Simulation summary

| Formula | Case | Theory | Remark | Result |
|---|---|---|---|---|
| amorphous HfO2 film surface with an areal OH density of 6.7/nm² | MoCl5 adsorbed on a full inhibitor layer of acetylacetone (enol) (bound by Hacac + OH* → C5H7O2* + H2O; 3.3 per nm²), surface cell area 1.19 nm² | r2SCAN+rVV10 | not checked against measurements; an electron may have moved between the precursor and the surface; one patch of a glass that a learned potential made; the adsorbed precursor is ionized, so this holds only at about one per cell | molecular adsorption energy (negative if bound) -0.96 eV |
| bare W(110) | reaction [C4H9S]* + Hf(MeCp)2Me(OMe) → Me* + [C4H9S]Hf(MeCp)2(OMe) (Hf(MeCp)2Me(OMe) = methoxo(methyl)bis(methylcyclopentadienyl)hafnium) at a full inhibitor layer of butanethiol (bound by BuSH → C4H9S* + ½ H2; 6.1 per nm²), less one molecule per cell,, 1.48 nm² cell, gas at 10 Pa | transition-state theory on optB88-vdW//r2SCAN+rVV10 | not checked against measurements; from a constrained structure, not a true saddle; the reference layer relaxed to a lower form; with estimated vibrations | log10 of the rate constant of the reaction from the adsorbed state in s⁻¹ (250 °C) -41.8 |
| bare TiN(100) surface | reaction Si2Cl6 → SiCl3* + SiCl3* at a full inhibitor layer of butanethiol (bound by BuSH → C4H9S* + ½ H2; 5.6 per nm²), lateral cell area 1.78 nm², under 10 Pa of gas | transition-state theory on optB88-vdW//r2SCAN+rVV10 | not checked against measurements; from a constrained structure, not a true saddle; the final products' energy is unknown; the inhibitors move aside, over an unknown barrier; the reference layer relaxed to a lower form; with estimated vibrations | log10 of the net rate per site in s⁻¹, ignoring competing reactions (250 °C) -57.7; log10 of the net rate per site in s⁻¹, ignoring competing reactions (400 °C) -45.2; log10 of the net rate per site in s⁻¹, ignoring competing reactions (550 °C) -37.2 |
| alpha-cristobalite SiO2(101) with 4.9 surface NH2 sites/nm² | methoxo(methyl)bis(methylcyclopentadienyl)hafnium adsorbed, surface cell area 1.63 nm² | rev-vdW-DF2//r2SCAN+rVV10 | not checked against measurements; the slab has a lower form; the surface is metastable, as it has a lower form | molecular adsorption energy (negative if bound) -0.82 eV |
| bare ruthenium(0001) | tetrakis(dimethylamido)hafnium adsorbed on a full inhibitor layer of 1-octanethiol (bound by OctSH → C8H17S* + ½ H2; 5.7 per nm²), surface cell area 1.57 nm² | r2SCAN+rVV10 | not checked against measurements | molecular adsorption energy (negative if bound) -0.50 eV |
| bare Cu(111) | reaction AlH3(NMe3) → AlH3* + NMe3* (AlH3(NMe3) = trihydrido(trimethylamine)aluminium) at a full inhibitor layer of aniline (bound by aniline → C6H6N* + ½ H2; 5.4 per nm²), 1.48 nm² cell, gas at 10 Pa | transition-state theory on r2SCAN+rVV10 | not checked against measurements; a surface atom is drawn up, over an unknown barrier; an inhibitor lifts off the surface, over an unknown barrier; from a constrained structure, not a true saddle; includes a rearrangement of the surface; other bonds change too; the final products' energy is unknown; with estimated vibrations | log10 of the net rate per site in s⁻¹, ignoring competing reactions (150 °C) -28.1; log10 of the net rate per site in s⁻¹, ignoring competing reactions (250 °C) -22.7; log10 of the net rate per site in s⁻¹, ignoring competing reactions (350 °C) -19.0 |